Simulation summary

Q: What does DFT-r2SCAN give for monoclinic Ag2Au3Ga2 (C2/m)?
A: The absorption of a small sphere in water (400 to 700 nm) is 15 μm²/μm³ and the absorption of a small sphere in water (700 to 1350 nm) is 2.8 μm²/μm³.

Task: estimate the DFT-r2SCAN result for orthorhombic La12GeSi5 (Immm).
Answer: mean Bader basin volume (La) 28.9 Å³, mean Bader basin volume (Ge) 40.8 Å³ and mean Bader basin volume (Si) 29.7 Å³

Task: estimate the r2SCAN+rVV10 result for triclinic Rb2VTe3 (P-1).
Answer: formation energy -0.87 eV per atom

Q: What does DFT-r2SCAN give for monoclinic CaMg9Al3 (C2/m) (remark: metallic, and in good metals electrons carry most of the heat)?
A: The bulk over shear modulus is 1.66, the longitudinal sound speed is 6.44 km/s, the transverse sound speed is 3.72 km/s, the mean sound speed is 4.13 km/s, the Debye temperature is 438 K and the minimum lattice thermal conductivity is 0.98 W/(m K).

Task: estimate the DFT-r2SCAN result for orthorhombic Ba2Pd3P3 (Immm).
Answer: mean Bader charge (Ba) 1.29 e, mean Bader charge (Pd) -0.27 e and mean Bader charge (P) -0.59 e

Task: estimate the r2SCAN+rVV10 result for Rb2Hg2PdCl8 (C2/m).
Answer: nearest neighbours (Pd–Cl) 2.31 Å, nearest neighbours (Hg–Cl) 2.34 Å and nearest neighbours (Rb–Cl) 3.33 Å

Q: What does DFT-r2SCAN give for monoclinic Y3Pd7Ge4 (C2/m)?
A: The elastic constant (C46) is 0.4 GPa.

Q: What does r2SCAN shifted to the HSE06 gap give for tetragonal RbAgF4 (I4/mcm)?
A: The refractive index at 589 nm (across c) is 1.58 and the refractive index at 589 nm (along c) is 1.72.